Simulation summary

compound, case, method, slab HOMO energy vs. vacuum before the reaction step [eV], "position of the slab's lowest empty level prior to reaction, with the vacuum level set to zero [eV]", "transition-state shift in the cell's outward dipole moment, referenced to the surface before the step [e Å]"
α-cristobalite SiO2(101) with 4.9 single silanols per nm², "etch step (*NH)SiF2(CH3) + H2O(g) → *NH2 + SiF2(CH3)(OH)(g) (H2O breaking the last Si-N back bond), 1.63 nm² cell", r2SCAN+rVV10, -7.23, -1.21, -0.28